crystal & space group & system & method & remark & E_surf [J m-2] \\
\hline
Hf2N (hafnium nitride) & P-3m1 & (0001) facet & DFT (r2SCAN) & - & 2.4 \\
CdAlAsSe & R3m & (01-18) facet & r²SCAN+rVV10 & - & 0.7 \\
Re5Si3 (rhenium silicide) & I4/mcm & (112) facet & DFT (r2SCAN) & - & 2.1 \\
AgTi2NbS6 (silver titanium niobium sulfide) & R-3 & (0001) facet & r²SCAN+rVV10 & - & 0.5 \\
Sr2Ta3N6 (strontium tantalum nitride) & C2/m & (001) facet, another cut & DFT-PBE & - & 1.7 \\
CaNi2Si2 (calcium nickel silicide) & I4/mmm & (103) facet, no spin & DFT (r2SCAN) & - & 1.3 \\
Heusler Ni2ZrGa & Fm-3m & (331) surface, no spin & DFT-PBE & - & 1.7 \\
LaCrSe3 (lanthanum chromium selenide) & Pnma & (101) facet & r²SCAN+rVV10 & may be polar & 1.0 \\
BaAlSi (barium aluminum silicide) & P6_3/mmc & (0001) facet & DFT-PBE & - & 0.8 \\
LiZrTe2 (lithium zirconium telluride) & P-3m1 & (0001) facet & r²SCAN+rVV10 & - & 0.5 \\
AcPt2Si2 (actinium platinum silicide) & P4/nmm & (100) facet & DFT (r2SCAN) & - & 1.2 \\
monoclinic GaAlO3 & - & (100) facet & r²SCAN+rVV10 & - & 0.8 \\
Nb3Os2CuSn3 & Imm2 & (011) surface & DFT (r2SCAN) & may be polar & 2.1 \\
PbSnTe2 (lead tin telluride) & P4/mmm & (110) facet & r²SCAN+rVV10 & - & 0.3 \\
Ni4Ga5Sb (nickel gallium antimonide) & P3m1 & (0001) facet, no spin & DFT (r2SCAN) & - & 0.6 \\
intermetallic ThPd2Al3 & P6/mmm & (20-21) facet & r²SCAN+rVV10 & - & 1.9 \\